r2SCAN meta-GGA predicts that Ti2CoCu (#123) has an atomic volume of 13.5 Å^3/atom.
DFT (PBE) predicts that CoCuAl3 (#107) has an atomic volume of 13.3 Å^3/atom.